Computed values

## Sb-doped Σ5 (310)[001] symmetric tilt grain boundary of bcc Mo, solute coverage of one atom per 0.78 nm²
GGA-PBEsol results
remark: only its sign in r2SCAN was checked against measurements
solute-induced change in the work of separation per solute atom in the Rice-Wang model, solute staying where cleavage leaves it (negative = embrittling): -2.44 eV

## 3-layer stack of α-In2Se3-type In2S3 (fourfold side up) in AcBbA BaCcB CbAaC stacking, registry given bottom first, anions in caps
LDA results
remark: not checked against measurements
lattice constant a (taken from the isolated layer and kept fixed): 3.824 Å

## wurtzite GaN, substitutional In on the Ga site paired with substitutional Mn on the Ga site, charge -1, spin 5/2, about Cs symmetry, nucleus: In with 4 N at 2.08 to 2.11 Å, part of the defect, 3.21 Å from the atom with the most spin
HSE06 results
remark: the isotropic part lacks core polarization
¹¹⁵In hyperfine A-tensor eigenvalue with the smallest absolute value: 7.30 MHz
¹¹⁵In A-tensor principal component (middle in magnitude): 8.34 MHz
¹¹⁵In hyperfine A-tensor eigenvalue with the largest absolute value: 9.64 MHz

## hydroxylated monoclinic ZrO2(001), with 7.5 bridging OH per nm², etch step *Zr + *OH + HF(g) + H2O(g) → *Zr-F + H2O(g) + H2O(g) (HF turning OH into H2O, with H2O as the proton's relay), 1.07 nm² cell
r²SCAN+rVV10 results
remark: not checked against measurements
E_coads (both molecules before reaction, negative when bound): -1.71 eV
net energy change from isolated reactants to isolated products: 0.11 eV
reaction energy E_rxn (separated reactants to separated products, best of the sites sampled): -0.49 eV
reaction energy before product desorption (relative to isolated reactants): -1.38 eV

## Ge-Ge bond oxidation of GeH(OH)₂-GeH₃ (germanium cluster model) by H₂O₂ with F⁻ in aqueous solution, 3 more explicit waters, c(etchant) = 1 mol/L, etchant preassembled, oxidation in multiple steps
ωB97M-V/SMD//B3LYP-D4 results
remark: this method missed its lab check
ΔG of the reactant complex vs. separated reactants (25 °C): 17.4 kJ mol⁻¹
Gibbs energy change at 25 °C on going from the separated reactants to transition state 1 (Ge-O formation accompanied by 2 H transfers): 70.6 kJ mol⁻¹
relative Gibbs energy of the intermediate adduct (25 °C, separated reactants taken as zero): 55.0 kJ mol⁻¹
Gibbs free energy of TS2 (Ge–O formation, Ge–Ge and O–O cleavage, H transfer) relative to the separated reactants at 25 °C: 128.4 kJ mol⁻¹
Gibbs free energy of the product complex relative to the separated reactants at 25 °C: -370.1 kJ mol⁻¹

## a single Ir adatom on bare β-Mo2N(001)
r²SCAN+rVV10 results
remark: this method missed its lab check on metal adatoms; a lower site may have been missed; the adatom is metastable, as it's lower once it enters or rearranges the surface; the slab's magnetism may be an artefact
adsorption energy relative to the free atom (negative = bound): -6.415 eV

## bare, unpassivated (100) TiN, C atom (in C2H5; bonded to 3 H and C) of the adsorbed product of the step ZnEt2 → ZnEt* + Et*, at a coverage of 0.86/nm²
r²SCAN on r²SCAN+rVV10 geometries results
remark: the product may have lower forms
initial-state Bader charge of C (no core hole): -0.05 e
Bader charge of C with the core hole (hole charge included): -1.12 e
Bader electron gain ΔN of the adsorbate in response to core ionization (overestimates the transferred charge): 0.50

## bare tetragonal SrTiO3(001), SrO-ended, ordered monolayer of the amine C6H7N (R-NH2 → RNH2*, R = phenyl), areal density 2.2 nm⁻², 2-molecule supercell
rev-vdW-DF2 results
remark: not checked against measurements; protons moved, so the layer isn't quite the equation's product
energy change per molecule on reaction of the gas with the uncoated surface (negative if energy is released): -1.17 eV
SAM formation energy per area vs the unfunctionalized surface and gas-phase precursor (favorable when negative): -2.6 eV/nm²

## hydrogen-free diamond(100) (2×1) symmetric-dimer surface, C atom (in C2H5S; bonded to 2 H, C and S) of reacted EtSH (split into C2H5S (on C) and H (on C)), at a coverage of 0.99/nm²
r²SCAN ΔSCF on r²SCAN+rVV10 geometries results
remark: not checked against measurements; other products may be lower
carbon 1s core-level binding energy shift relative to C with 2 H, C and S neighbours in gaseous EtSH: -1.00 eV
initial-state part of the C 1s shift (relative to C bonded to 2 H, C and S in gaseous EtSH): 0.72 eV
final-state (screening) part of the C 1s shift (relative to C bonded to 2 H, C and S in gaseous EtSH): -1.72 eV

## the reaction Rh(EtCp)(chd)* → Rh(EtCp)* + chd* on Rh(111) precovered with 5.7 NH per nm², 1.57 nm² cell, chd: 1,3-cyclohexadiene
harmonic transition-state theory on rev-vdW-DF2 results
remark: this method missed its lab check on clean surfaces' barriers; the path may rise further; a lower path may have been missed; only an estimate, as no saddle converged; may be too fast, as any rise to the separated fragments isn't counted
log10(k_f/s⁻¹) at 200 °C: -4.1
log10(k_f/s⁻¹) at 300 °C: -1.1
log10(k_f/s⁻¹) at 400 °C: 1.0
log10 of the reactive sticking probability at 300 °C, assuming no blocking by the layer: -10.8

## 4H-SiC (space group #186), substitutional Al on the Si site paired with an O interstitial defect, 4H polytype, charge +1, Cs symmetry, local vibrational mode: the 2nd highest of 4, mostly of atoms other than the defect's O and Al
r²SCAN results
remark: may lie within the host's longitudinal optical band
fraction of the mode's kinetic energy on a C atom 1.33 Å from the defect's O atom: 0.69
squared amplitude of the normalized mass-weighted eigenvector on a nearby Si atom (larger value of 2 such atoms): 0.10
squared amplitude of the normalized mass-weighted eigenvector on a nearby Si atom (smaller value of 2 such atoms): 0.10

## F-terminated m-HfO₂(-111) (18.3 F nm⁻²), Cl atom (bonded to Al; one of 2 alike) of intact adsorbed AlCl3, at a coverage of 0.76/nm²
HSE06 ΔSCF on r²SCAN+rVV10 geometries results
remark: not checked against measurements; the surface is metastable, as it has a lower form; a bond of the surface opens
Cl 2p3/2 binding energy minus that of Cl bonded to Al in gaseous AlCl₃: -0.65 eV

## 2H-AlN, substitutional Hf on the Al site paired with substitutional Li on the Al site, charge 0, spin 1/2, about C1 symmetry, nucleus: N with 4 Al at 1.88 to 1.90 Å, 2.89 Å from the atom with the most spin
HSE06 results
integrated p spin density inside the atomic PAW sphere: 0.036 electrons

## Al1 In1 P2 (space group #115), Si interstitial defect
r²SCAN results
remark: the guest may have taken a host atom's site
closest silicon–phosphorus distance, charge state +4: 2.26 Å

## Nb (space group Im-3m), Ir migration by the interstitial mechanism
RPBE on r²SCAN geometries results
remark: not checked against measurements; activation energies built on it missed their lab check
3D migration barrier: 0.06 eV

## gas-phase formation of Ge(CH₃)₄ and Al(CH₃)₂Cl from GeCl(CH₃)₃ and Al(CH₃)₃ via ligand exchange
transition-state theory with Eckart tunneling on ωB97M-V//ωB97X-D3(BJ) results
remark: not checked against measurements
log10 of the fraction of collisions leading to reaction at 100 °C (high-pressure limit): -15.0
log10 of the fraction of collisions leading to reaction at 200 °C (high-pressure limit): -13.0
log10 of the fraction of collisions leading to reaction at 300 °C (high-pressure limit): -11.8
log10 of the fraction of collisions leading to reaction at 400 °C (high-pressure limit): -10.8